DFT results

| Formula | System | Functional | Remark | Result |
|---|---|---|---|---|
| an O vacancy with added S near the interface of amorphous HfO2 on amorphous InGaZn4O7 | 0.2 Å into the amorphous HfO2 from interface 1 | r2SCAN meta-GGA | one site in one model; a metastable level in HSE06; includes a wider rearrangement of the stack; the same calculation in HSE06 missed its lab check | ε(+3/+2) − E$_{VBM}$, a-InGaZn$_4$O$_7$ 0.99 eV; ε(+1/0) − E$_{VBM}$, a-InGaZn$_4$O$_7$ 0.67 eV |
| O vacancy with 2 added H atoms near the amorphous Al$_2$O$_3$/amorphous InGaZn$_4$O$_7$ interface | 0.7 Å from interface 1 on the amorphous Al$_2$O$_3$ side | r2SCAN meta-GGA | one site in one model; one charge is only metastable; the passivant doesn't stay bonded at the defect; includes a wider rearrangement of the stack; the same calculation in HSE06 missed its lab check | ε(+4/+2) − E$_{VBM}$, a-InGaZn$_4$O$_7$ 1.75 eV |